Calculated properties

| Compound | Case | Theory | Remark | Offset of the solid's Fermi-referenced Hf 4f binding energy from the vacuum-referenced Hf 4f ionization energy of gaseous HfF4 [eV] |
|---|---|---|---|---|
| a-HfO2 between two TiN(001) contacts (5.2 extra O/nm²) | Hf atom (bonded to 5 O at 1.88 to 2.15 Å; bonded to the added O; 3.4 Å into the amorphous HfO2 from the electrode's outer plane) at interstitial O (4.3 Å into the amorphous HfO2 from the electrode's outer plane) in a stack | PBEsol ΔSCF on r2SCAN geometries | atoms' shifts narrowly missed their lab check; one small model of the interface; the stack has a lower, rebuilt form; includes a wider rearrangement of the stack; atoms move off their sites; the oxide's binding energies are probably too high | -9.35 |
| W(110)/monoclinic HfO2(010)/W(110) with an excess of 5.6 O atoms nm⁻² | Hf atom (bonded to 6 O at 1.98 to 2.38 Å; 3.5 Å from the defect's centre; 3.0 Å into the monoclinic HfO2(010) from the electrode's outer plane) at Cl on O's site (2.1 Å into the monoclinic HfO2(010) from the electrode's outer plane) in a stack | LAK ΔSCF on r2SCAN geometries | atoms' shifts narrowly missed their lab check; one small model of the interface; includes a wider rearrangement of the stack; atoms move off their sites; a final state screened by an electron from the metal, up to 1 eV under the poorly screened one; the oxide's binding energies are probably too high | -8.42 |